HSE06 on r2SCAN geometries predicts that an O atom (neighbours Zn at 2.06 Å (which has 4 O), Ga at 2.09 Å (5 O), In at 2.15 Å (3 O), In at 2.19 Å (5 O); 4.33 Å from the defect) at an O vacancy holding one H (charge 0; as H on metal; the missing O was bonded to 2 In and 1 Ga; nearest metals Ga at 1.9 Å, In at 2.3 Å, In at 2.4 Å, In at 2.9 Å and Ga at 3.2 Å) in amorphous InGaZnO4 of low density (5.24 g/cm³) (remark: a learned potential made the glass; this form is never the stable one in HSE06) has a s-orbital spin population in the atom's PAW sphere of 0.012 electrons and a spin-up minus spin-down p occupancy of the atom's PAW sphere of 0.060 electrons.